First-principles data

alpha-SnO (P4/nmm), Y on Sn's site next to Y on Sn's site, charge 0, atom: Y with 5 O at 2.10 to 2.26 Å, part of the defect by r2SCAN ΔSCF (remark: such values missed their lab check, which had only other elements) → initial-state part of the Y 3d shift (relative to Y on Sn's site at charge +1) -1.32 eV